Simulation summary

PBE run on InB2N3 in Cm, #8, shear strain of +1.5% between the [100] and [010] directions finished: mean distance to the nearest neighbour = 1.570 Å, shortest distance from B to its first shell of neighbours = 1.446 Å, longest distance from B to its first shell of neighbours = 1.524 Å
r2SCAN run on ordered Hf0.25Zr0.5Ti0.25O2 in P2, #3, shear strain of +2.25% between the [010] and [001] directions finished: mean distance to the nearest neighbour = 2.004 Å, shortest distance from Hf to its first shell of neighbours = 2.016 Å, longest distance from Hf to its first shell of neighbours = 2.152 Å
PBEsol run on ordered K0.25Cs0.75Br0.25I0.25Cl0.5 in P4/mmm, #123, shear strain of +3% between the [001] and [100] directions finished: mean distance to the nearest neighbour = 3.480 Å, shortest distance from Cl to its first shell of neighbours = 3.480 Å, longest distance from Cl to its first shell of neighbours = 3.584 Å
PBE run on LaYO3 in P3m1, -2.25% uniaxial strain along [1-100], other dimensions held finished: mean distance to the nearest neighbour = 2.320 Å, shortest distance from Y to its first shell of neighbours = 2.225 Å, longest distance from Y to its first shell of neighbours = 2.237 Å
PBEsol run on NiCo5Ir2 in C2/m, #12, uniaxially strained by +1.6% along [100], zero transverse strain finished: mean distance to the nearest neighbour = 2.522 Å, shortest distance from Ir to its first shell of neighbours = 2.525 Å, longest distance from Ir to its first shell of neighbours = 2.567 Å
rev-vdW-DF2 run on SnMgO2 in Pm, #6, at the lattice parameters of CdSnO2 finished: mean distance to the nearest neighbour = 2.091 Å, mean distance from the Mg site to its 4 nearest neighbours = 2.143 Å
PBE run on ordered YAlGe0.5Si0.5 in C2/m, #12, +3% (100) biaxial strain, out-of-plane dimension fixed finished: mean distance to the nearest neighbour = 2.834 Å, shortest distance from Si to its first shell of neighbours = 2.729 Å, longest distance from Si to its first shell of neighbours = 3.106 Å
PBE run on CrSe2, sheet, +1% uniaxial strain in its plane, at right angles to a shortest lattice vector finished: mean distance to the nearest neighbour = 2.489 Å, height between the outermost atoms = 2.968 Å, shortest distance from Se to its first shell of neighbours = 2.489 Å, longest distance from Se to its first shell of neighbours = 2.497 Å, transverse strain in the plane = -0.325 %
PBEsol run on GaInO3 in R3c, #161, uniaxially strained by +4.5% along [0001], zero transverse strain finished: mean distance to the nearest neighbour = 1.993 Å, shortest distance from Ga to its first shell of neighbours = 1.956 Å, longest distance from Ga to its first shell of neighbours = 2.164 Å
PBE+D3(BJ) run on ZrTiS4 in P-3m1, +3.6% shear strain between [0001] and [1-100] finished: mean distance to the nearest neighbour = 2.486 Å, shortest distance from Ti to its first shell of neighbours = 2.442 Å, longest distance from Ti to its first shell of neighbours = 2.446 Å
PBE run on zinc-blende InSb in F-43m, +2% uniaxial strain along [001], other dimensions held finished: mean distance to the nearest neighbour = 2.881 Å, shortest distance from Sb to its first shell of neighbours = 2.881 Å, longest distance from Sb to its first shell of neighbours = 2.881 Å
PBE run on GaCuSTe in I2_12_12_1, #24, -2.4% (010) biaxial strain, out-of-plane dimension fixed finished: mean distance to the nearest neighbour = 2.381 Å, shortest distance from Te to its first shell of neighbours = 2.561 Å, longest distance from Te to its first shell of neighbours = 2.586 Å
PBEsol run on VTiO4 in Cmmm, #65, at the lattice parameters of TiNbO4 finished: mean distance to the nearest neighbour = 1.956 Å, mean distance from the V site to its 6 nearest neighbours = 1.975 Å
PBEsol run on ScGaO3 in C2/m, on the lattice of InGaO3 finished: mean distance to the nearest neighbour = 1.913 Å, mean distance from the Sc site to its 6 nearest neighbours = 2.150 Å
r2SCAN run on WNbHfC3 in P3m1, #156, at the lattice parameters of TaNbWC3 finished: mean distance to the nearest neighbour = 2.203 Å, mean distance from the Hf site to its 6 nearest neighbours = 2.256 Å
PBEsol run on NbSiCSn in Cm, #8, at the lattice parameters of GeSiCSn finished: mean distance to the nearest neighbour = 2.198 Å, mean distance from the Nb site to its 4 nearest neighbours = 2.789 Å